Sc8IrAg2 in C2/m by r2SCAN -> formation energy -0.35 eV/atom
Ti2Pt9Zn in P4/mmm by r2SCAN -> plasma frequency 3.64 eV, rms Fermi velocity 3.72 ×10⁵ m/s, resistivity times mean free path 15.5 ×10⁻¹⁶ Ω m², lowest plasma frequency 3.58 eV, highest plasma frequency 3.67 eV, resistivity times mean free path along best axis 14.9 ×10⁻¹⁶ Ω m²
LiScS2 in R-3m by r2SCAN -> elastic constant (C11) 140 GPa, elastic constant (C12) 34.2 GPa, elastic constant (C13) 24.4 GPa, elastic constant (C33) 94.7 GPa, elastic constant (C44) 27.9 GPa, elastic constant (C14) -2.2 GPa
HfPdAgZn in F-43m by r2SCAN -> interband ε2 (3 eV) 8.7, interband ε2 (5 eV) 9.0
Y2Pt3Al5 in Cmc2_1 by r2SCAN -> elastic constant (C44) 37.3 GPa, elastic constant (C55) 52.6 GPa, elastic constant (C66) 60.2 GPa
Ca2N2Se in P-1 by r2SCAN shifted to the HSE06 gap -> refractive index at long wavelengths 2.41, electronic permittivity 5.82, refractive index at 589 nm 3.33, birefringence at long wavelengths 0.461, birefringence at 589 nm 1.585, onset of direct absorption at 1 per μm 1.84 eV
V5O12 in C2 by r2SCAN+U -> computed least direct gap 0.79 eV
MgAu5 in C2/m by r2SCAN -> shear modulus 23.8 GPa, Young's modulus 67.4 GPa, Poisson ratio 0.42, density 16.1 g/cm³, hydrostatic bulk modulus 135 GPa, universal anisotropy index 0.78
MnBO3 in R-3 by r2SCAN+U -> bulk over shear modulus 1.98, longitudinal sound speed 8.11 km/s, transverse sound speed 4.46 km/s, mean sound speed 4.97 km/s, Debye temperature 707 K, minimum lattice thermal conductivity 2.2 W/(m K)
Hf4NiCuP2 in Pm by r2SCAN -> unscreened plasma energy of free electrons 3.40 eV, least unscreened plasma energy over polarisations 2.08 eV, lowest plasmon 18.88 eV, sunlight absorbed by an opaque piece 50 %, daylight through a 10 nm film 34 %, width of hyperbolic range 0.00 eV
NbV3C2As2 in P3m1 by r2SCAN -> mean Bader charge (Nb) 1.46 e, mean Bader charge (V) 1.35 e, mean Bader charge (C) -1.79 e, mean Bader charge (As) -0.97 e
GdLuCu2O2Te2 in P4mm by r2SCAN -> electrons per atom (filled shells, Gd 5d) 1.4, band centre from the valence band top (filled shells, Gd 5d) -4.79 eV, electrons per atom (filled shells, Gd 4f) 7.1, band centre from the valence band top (filled shells, Gd 4f) -5.27 eV, electrons per atom (filled shells, Lu 5d) 1.4, band centre from the valence band top (filled shells, Lu 5d) -4.89 eV
HgInNpI6 in P312 by r2SCAN+U -> mean Bader charge (Hg) 0.00 e, mean Bader charge (In) 1.23 e, mean Bader charge (Np) 1.86 e, mean Bader charge (I) -0.51 e
Ba3In3Al in C2/m by r2SCAN -> mean Bader basin volume (Ba) 33.2 Å³, mean Bader basin volume (In) 43.9 Å³, mean Bader basin volume (Al) 26.3 Å³
VPd2Pt8 in C2/m by r2SCAN -> elastic constant (C46) 1.4 GPa
La4MnGa12 in Im-3m by r2SCAN -> field gradient Vzz (La) 5.24 ×10²¹ V/m², field gradient's asymmetry (La) 0.04, quadrupole coupling size (La) 26.1 MHz, highest NQR line (La) 5.60 MHz